Computed values

Y3Ge2 [P4/mbm, #127], (101) surface, 7.3 Å thick layer by hybrid DFT (HSE06) => density of electronic states g(E) within roughly 0.2 eV on either side of the Fermi level 0.637 states/eV per atom